compound & case & functional & remark & result \\
\hline
dimerized Ge(100) (2×1) with a single Cl chemisorbed on every dimer atom & recoil ejection of GeCl from the surface, kick 25° from the outward normal at a random open azimuth to the group GeCl as a whole, which has 3 Ge-Ge bonds to the surface and whose Ge lies 2.03 Å below the highest atom, 1.28 nm² cell at 0 K & RPBE on r2SCAN geometries & the same calculation in r2SCAN missed its lab check on differences between elements' cohesive energies & single-point removal energy of neutral GeCl with no geometry optimization 3.73 eV \\
initially unterminated α-Al$_2$O$_3$(0001) carrying O-to-2 F replacements at 5.1 per nm² & recoil ejection of AlF from the surface, kick along the outward normal to the group AlF as a whole with ligands that it shared with its neighbours, which has 2 Al-O, 2 Al-F and 1 F-Al bonds to the surface and whose Al lies 1.70 Å below the highest atom, 1.37 nm² cell at 0 K & PBEsol on r2SCAN geometries & not checked against measurements & single-point removal energy of neutral AlF with no geometry optimization 12.38 eV \\
rearranged form of amorphous HfO2 with F, then modified (O replaced by 2 F: 3.3 per nm²) & recoil ejection of HfF from the surface, kick along the outward normal to the group HfF as a whole, which has 6 Hf-F bonds to the surface and whose Hf lies 1.82 Å below the highest atom, 1.19 nm² cell at 0 K & HSE06 on r2SCAN geometries & not checked against measurements; a learned potential made the glass & single-point removal energy of neutral HfF with no geometry optimization 23.12 eV \\
initially clean Cu(111) with 1.5 H atoms added per nm² & recoil ejection of H from the surface, kick along the outward normal to the H atom, which has 3 H-Cu bonds to the surface and is outermost, 0.66 nm² cell at 0 K & DFT (r2SCAN) & this method missed its lab check on differences between elements' cohesive energies & neutral H removal energy at frozen geometry 2.65 eV \\
Si$_3$N$_4$(10-10) (β), bare then modified, 2 N ⟶ 3 O at 6.0 nm⁻² & recoil ejection of SiO from the surface, kick along the outward normal to the group SiO as a whole with ligands that it shared with its neighbours, which has 3 Si-O and 1 O-Si bonds to the surface and whose Si lies 2.42 Å below the highest atom, 1.32 nm² cell at 0 K & r2SCAN+rVV10 on r2SCAN geometries & not checked against measurements & single-point removal energy of neutral SiO with no geometry optimization 17.55 eV \\
initially bare TiN(100), then modified (N replaced by 3 F: 1.4 per nm²) & recoil ejection of F from the surface, kick along the outward normal to the F atom, which has 5 F-Ti bonds to the surface and lies 2.01 Å below the highest atom, 0.71 nm² cell at 0 K & r2SCAN+rVV10 on r2SCAN geometries & not checked against measurements & neutral F removal energy at frozen geometry 5.95 eV \\
Si(110) with one Si-H bond per outermost atom, of which 7.2 per nm² are converted to Si-F & recoil ejection of F from the surface, kick along the outward normal to the F atom, which has 1 F-Si bond to the surface and lies 0.03 Å below the highest atom, 1.25 nm² cell at 0 K & r2SCAN+rVV10 on r2SCAN geometries & the same calculation in r2SCAN missed its lab check on differences between elements' cohesive energies & neutral F removal energy at frozen geometry 5.71 eV \\
Si$_{0.5}$Ge$_{0.5}$(100)-(2×1) with one H per dimer atom plus 3.3 additional O per nm² & recoil ejection of SiO from the surface, kick along the outward normal to the group SiO as a whole with ligands that it shared with its neighbours, which has 3 Si-Ge and 1 O-Si bonds to the surface and whose Si lies 3.54 Å below the highest atom, 1.22 nm² cell at 0 K & PBEsol on r2SCAN geometries & not checked against measurements & single-point removal energy of neutral SiO with no geometry optimization 7.52 eV \\
initially bare Mo(110), then modified (added H: 1.2 per nm²) & recoil ejection of H from the surface, kick along the outward normal to the H atom, which has 3 H-Mo bonds to the surface and is outermost, 0.84 nm² cell at 0 K & PBEsol on r2SCAN geometries & the same calculation in r2SCAN missed its lab check on differences between elements' cohesive energies & neutral H removal energy at frozen geometry 3.24 eV \\
initially clean Al(111) with 7.3 Cl atoms added per nm² & recoil ejection of AlCl2 from the surface, kick along the outward normal to the group AlCl2 as a whole, which has 2 Al-Cl bonds to the surface and whose Al lies 2.07 Å below the highest atom, 0.83 nm² cell at 0 K & RPBE on r2SCAN geometries & the same calculation in r2SCAN missed its lab check on differences between elements' cohesive energies & single-point removal energy of neutral AlCl$_2$ with no geometry optimization 3.37 eV \\
OH-terminated a-SiO$_2$, reconstructed, then dosed with HF at 2.8 nm⁻² & recoil ejection of SiF2 from the surface, kick along the outward normal to the group SiF2 as a whole, which has 2 Si-O bonds to the surface and whose Si lies 3.09 Å below the highest atom, 1.45 nm² cell at 0 K & HSE06 on r2SCAN geometries & not checked against measurements; a learned potential made the glass & single-point removal energy of neutral SiF$_2$ with no geometry optimization 10.04 eV \\
pristine (10-10) facet of GaN & recoil ejection of Ga from the surface, kick 25° from the outward normal at a random open azimuth to the Ga atom, which has 3 Ga-N bonds to the surface and lies 0.26 Å below the highest atom, 0.99 nm² cell at 0 K & HSE06 on r2SCAN geometries & not checked against measurements & neutral Ga removal energy at frozen geometry 9.19 eV \\